crystal	case	theory	remark	result
Al grain-boundary diffusion in the Σ = 11 (332)[1-10] symmetric tilt GB of FCC Cu	-	DFT-PBEsol	the same calculation in r2SCAN missed its lab check	Al_Cu–V_Cu pair migration barrier along [1-10] 0.76 eV; Al_Cu–V_Cu pair migration barrier along [11-3] 1.21 eV; migration energy of the Al interstitial or interstitialcy along [1-10] 0.68 eV
Al diffusion along the coincidence interface of Cu(111) with Mo(110)	matched at 10:8 surface cells, rotated by 5.3°, Mo strained by 0.3% and -1.7%	RPBE	the same calculation in r2SCAN missed its lab check; an idealized interface	Al_Cu–V_Cu pair migration barrier along [-101] 0.74 eV; Al_Cu–V_Cu pair migration barrier along [1-21] 0.67 eV